DFT results

GeSiCSn (Pmm2), (010) surface, 16.9 Å film by r²SCAN → average nearest-neighbour interatomic distance 2.203 angstrom, slab thickness d between the centres of the outermost atoms 16.25 angstrom, shortest interatomic distance d$_{min}$ 1.933 angstrom
PdTiP, (001) surface slab, roughly 11 angstroms thick, using the ordered phase's crystallographic axes, outermost titanium atoms replaced by vanadium by GGA-PBEsol → average nearest-neighbour interatomic distance 2.413 angstrom, thickness t measured between outermost atomic centres 9.228 angstrom, nearest-neighbor distance between a substituted site and the rest of the film 2.379 angstrom